DFT results

[r²SCAN+rVV10] heterostructure of monolayer BN on polar monolayer CuInP₂Se₆, √7×√7 on 1×1 cells, rotated by 19°, the polar layer strained to fit, as the polar layer's dipole switches from away from BN to toward it (remark: not checked against measurements): total-energy change per area, ΔE_tot/A = -1.08 meV Å⁻², change in the electric potential rise from the lower to the upper vacuum region = 0.767 V, VBO change (BN edge minus polar-layer edge) = -0.354 eV, relative electrostatic potential shift ΔV_avg (BN atomic-site average minus polar-layer atomic-site average) = 0.396 V
[optB86b-vdW] monolayer SnSe2 on a polar monolayer of α-In2Se3-type In2S3, 1×1 on 1×1 cells, the polar layer strained to fit, as the polar layer's dipole switches from away from SnSe2 to toward it (remark: not checked against measurements): total-energy change per area, ΔE_tot/A = 0.90 meV Å⁻², change in the electric potential rise from the lower to the upper vacuum region = 2.789 V, relative electrostatic potential shift ΔV_avg (SnSe₂ atomic-site average minus polar-layer atomic-site average) = 1.340 V